First-principles data

RPA@r2SCAN run on Ni₃Ru (Pm-3m, No. 221) finished: enthalpy of formation = 0.19 eV atom⁻¹
r²SCAN run on C₂InOTi₄ (P-6m2, No. 187) finished: enthalpy of formation = -1.40 eV atom⁻¹
MACE-MPA-0 (machine-learned potential) run on Bi₄La₅Sb (I4/m, No. 87) finished: enthalpy of formation = -1.11 eV atom⁻¹
PET-OMat-S (machine-learned potential) run on Cu2ZnSnSe2Te2 (P1), P1 order with 50% unlike pairs finished: enthalpy of formation = -0.26 eV atom⁻¹
mBEEF run on AsBiGa₂Ge₂Sr₄ (Pm, No. 6) (remark: doubtful: it includes the strain energy of another functional's geometry) finished: enthalpy of formation = -0.62 eV atom⁻¹
rVV10 run on C₈H₉NTe (P-1, No. 2) finished: enthalpy of formation = -0.05 eV atom⁻¹
SCAN+rVV10 run on AuO₂SeTl₅ (P4/mmm, No. 123) finished: enthalpy of formation = -0.30 eV atom⁻¹
HSE06 run on WIr2Co (I4/mmm) finished: enthalpy of formation = -0.35 eV atom⁻¹
rVV10 run on C₁₂H₁₄N₂O₂Se₄ (P2₁/c, No. 14) finished: enthalpy of formation = -0.14 eV atom⁻¹
mBEEF run on Ag₂MnO₆W (R3, No. 146) (remark: doubtful: it includes the strain energy of another functional's geometry) finished: enthalpy of formation = -1.58 eV atom⁻¹
r2SCAN+D3(BJ) run on Nb₂Te₉ (C2/c, No. 15) finished: enthalpy of formation = -0.32 eV atom⁻¹
HSE06 run on Mg₂O₃Te₂Zn₃ (P1, No. 1) finished: enthalpy of formation = -1.30 eV atom⁻¹
LDA run on CsCl-type PuTe finished: enthalpy of formation = -0.94 eV atom⁻¹
BEEF-vdW run on BrCl₄Cs₂IPt (I4mm, No. 107) (remark: doubtful: it includes the strain energy of another functional's geometry) finished: enthalpy of formation = -1.31 eV atom⁻¹
RPA@r2SCAN run on LaRuC2 (Amm2) finished: enthalpy of formation = -0.14 eV atom⁻¹
rVV10 run on Cr₆Ti₇ (R-3m, No. 166) (remark: doubtful: it includes the strain energy of another functional's geometry) finished: enthalpy of formation = 0.01 eV atom⁻¹
PBEsol run on Al₆Ta₅ (Cmmm, No. 65) finished: enthalpy of formation = -0.18 eV atom⁻¹
HSE06 run on Ag₄Cu₃ (I4/mmm, No. 139) finished: enthalpy of formation = 0.06 eV atom⁻¹
PET-OMat-S (machine-learned potential) run on Al₂Co₈MoW (P3m1, No. 156) finished: enthalpy of formation = -0.10 eV atom⁻¹
SOGGA run on In₂Ta₃Zr₃ (I4mm, No. 107) finished: enthalpy of formation = -0.13 eV atom⁻¹
PBEsol run on P₂S₂SiV₂ (P-6m2, No. 187) finished: enthalpy of formation = -0.37 eV atom⁻¹
r²SCAN run on La2Co2Ge (R-3m) finished: enthalpy of formation = -0.22 eV atom⁻¹
r²SCAN run on InAl4P4As (Imm2) finished: enthalpy of formation = -0.64 eV atom⁻¹
r2SCAN+rVV10 run on Br₆MgSn₂ (C2/m, No. 12) finished: enthalpy of formation = -1.31 eV atom⁻¹